SrCa5Se6 in C2/m was studied in r2SCAN+rVV10, where its 11 component of the elastic stiffness tensor in Voigt notation equals 97.7 GPa, its 12 component of the elastic stiffness tensor in Voigt notation equals 26.1 GPa, its 13 component of the elastic stiffness tensor in Voigt notation equals 33.6 GPa, its 22 component of the elastic stiffness tensor in Voigt notation equals 97.6 GPa, its 23 component of the elastic stiffness tensor in Voigt notation equals 33.6 GPa and its 33 component of the elastic stiffness tensor in Voigt notation equals 90.1 GPa.
Within r2SCAN+rVV10, C5H9NO2PbS in P21 is found to have a 44 component of the elastic stiffness tensor in Voigt notation of 8.0 GPa, a 55 component of the elastic stiffness tensor in Voigt notation of 11.1 GPa, a 66 component of the elastic stiffness tensor in Voigt notation of 10.7 GPa, a 15 component of the elastic stiffness tensor in Voigt notation of -4.8 GPa, a 25 component of the elastic stiffness tensor in Voigt notation of 3.1 GPa and a 35 component of the elastic stiffness tensor in Voigt notation of -2.1 GPa.